BaCu2SnTe2Se2 (P3121) (no spin) was studied in r²SCAN+rVV10, where its formation energy from the elements equals -0.72 eV per atom. Within r2SCAN, CoNiSi (#12) (treated as non-magnetic) is found to have a formation energy from the elements of -0.34 eV per atom. Within r2SCAN, YPd2B2C (yttrium palladium borocarbide) (#139) is found to have a formation energy from the elements of -0.55 eV per atom. Within r2SCAN, PbNd3MgSb3O14 (R-3m) is found to have a formation energy from the elements of -2.49 eV per atom. AsCdGaS (#31) was studied in r²SCAN+rVV10, where its formation energy from the elements equals -0.60 eV per atom. HgIn2Se4 (mercury indium selenide) (#227) was studied in r²SCAN+rVV10, where its formation energy from the elements equals -0.57 eV per atom. Within r2SCAN, BiGaO3 (#36) is found to have a formation energy from the elements of -1.67 eV per atom. BaBi2Li6Te (#160) was studied in HSE06+D3, where its formation energy from the elements equals -0.97 eV per atom.